| Crystal | Symmetry | System | Theory | Remark | Result |
|---|---|---|---|---|---|
| Cu(NO3)2 | Pmn21 | - | r2SCAN+U+rVV10 | - | maximum local magnetic moment 0.71 Bohr magnetons; volume magnetization μ_0M 0.00 T; energy of the lowest non-ferromagnetic order relative to the ferromagnetic state -13 meV per magnetic atom |
| Ba5Hg3O | P4/nmm, tetragonal | - | r2SCAN+rVV10 | - | G-modulus 15 GPa; Young modulus 38 GPa |
| (H3O)2(N2O5)(NO3)2 | P-1, triclinic | - | r2SCAN+rVV10 | - | hole self-trapping energy 1.28 eV; energy of the self-trapped hole level above the valence band maximum 2.59 eV |
| Cs2HgRu(CN)6(331) | Fm-3m, cubic | - | r2SCAN | perhaps lowered by a distortion | surface energy σ 0.34 J/m^2 |
| PbLa2S4(100) | I-42d, tetragonal | - | r2SCAN | - | r2SCAN E_ads(H2, molecular) -0.11 eV |
| BaIr4Sn2Sb10 | C2/m, monoclinic | - | r2SCAN+rVV10 | - | formation energy -0.53 eV/atom |
| Ga3Al2O6(AsO4) | R-3 | - | r2SCAN+rVV10 | - | formation energy -2.29 eV/atom |
| Zr2RuSb2 | F-43m, cubic | - | a learned potential, on slabs that it relaxed and DFT didn't | - | ⟨γ⟩_Wulff (MLIP-relaxed slabs, not DFT-relaxed) 1.57 J/m^2; fractional contribution of the dominant facet family to the Wulff surface area, using MLFF-relaxed rather than DFT-relaxed slabs 39 %; flatness of the equilibrium crystal shape from slabs relaxed with a machine-learning potential rather than DFT 1; elongation of the equilibrium crystal shape from slabs relaxed with a machine-learned potential rather than DFT 1; Wulff particle sphericity Ψ (surface slabs relaxed by a machine-learning force field, not DFT) 0.96 |
| Ni2GaO4(100) | Fd-3m, cubic | - | r2SCAN | - | ΔE_OH* (r2SCAN) -0.35 eV; ΔE_OOH* (r2SCAN) 3.90 eV; E_ads(OH) − E_ads(OOH) (r2SCAN) -4.25 eV |
| MnFe4Al(001) | Pmma, orthorhombic | - | r2SCAN | - | surface energy σ 1.55 J/m^2 |
| ordered Cd0.875Zn0.125Te | F-43m, cubic | - | r2SCAN+rVV10 | - | ρ 5.76 g/cm³; formation energy with respect to competing phases 7 meV atom⁻¹; E_coh 2.45 eV/atom |
| KIr4Al3Sn(001) | P4/nmm, tetragonal | - | r2SCAN+rVV10 | - | surface energy σ 0.19 J/m^2 |
| double perovskite Sr2CoNbO6(100) | Fm-3m, cubic | without spin polarization | r2SCAN+U | - | surface energy σ 1.39 J/m^2 |
| spinel CdSc2Se4 | - | - | r2SCAN+rVV10 | - | G-modulus 21 GPa; Young modulus 57 GPa |
| RhAuAl2(001) | Cmme, orthorhombic | - | r2SCAN | - | surface energy σ 1.67 J/m^2 |
| Nb9O21(AsO4) | I-4, tetragonal | - | r2SCAN | - | formation energy -2.75 eV/atom |
| RhZn2Ga | Cmme, orthorhombic | - | r2SCAN+rVV10 | - | volume 13.6 Å³/atom |
| Co3Ni4ZnGa4 | P4/mmm | neutral Co vacancy, Co-rich | r2SCAN | - | formation energy 0.63 eV |
| Li2CaNi3O8 | P4_332, cubic | - | r2SCAN | - | total magnetic moment per atom 0.00 μB per atom |
| Y4AgGe2Si3 | R-3m, rhombohedral | - | r2SCAN | - | total magnetic moment per atom 0.00 μB per atom |
| K4Cu2Te2S | I-42m, tetragonal | - | HSE06 | - | theoretical E_g^dir 1.90 eV |
| Ca3SbN | P63/mmc | - | HSE06 | - | theoretical E_g^dir 1.71 eV; theoretical band gap in the presence of spin-orbit coupling 1.57 eV |
| Hf2MnIr | Fm-3m | compare: mixture | PBEsol against the same mixture relaxed again | - | formation energy with respect to competing phases (PBEsol) -12 meV atom⁻¹ |
| Ca3MgCdSb2Te2 | R3m, rhombohedral | neutral vacancy on the tellurium sublattice | r2SCAN+rVV10 | - | change in net magnetic moment per vacancy 0.00 Bohr magnetons |